formula, space group, system, method, softest optical mode frequency at q = 0 (negative if unstable) [cm^-1]
Al₃AsSb₂, "Imm2, #44", "+2.4% biaxial strain in (001), no Poisson relaxation", LDA, 68.08
OSn, -, sheet, PET-OMAD-S (machine-learned potential), 109.2